First-principles data

Calculations on an O vacancy holding one H in amorphous InGaZnO4 (cooled at 270 K/ps) (charge +1, with H bonded to Zn at 1.69 Å, In at 1.92 Å, and 2.84 Å from the nearest O) with DFT-r2SCAN (remark: a learned potential made the glass; this method's wavenumbers just missed their lab check) yield a highest harmonic wavenumber of H of 1420 cm-1 and a Bader charge of H of -0.43 e.